DFT results

Task: estimate the rev-vdW-DF2 result for the next CO adsorbed on the (111) face of rhodium with an existing adlayer of 6.0 CO/nm² (A = 1.01 nm²).
Answer: shortest C–Rh bond length between adsorbate and surface 1.85 angstrom and d_C–O of the adsorbed species 1.15 angstrom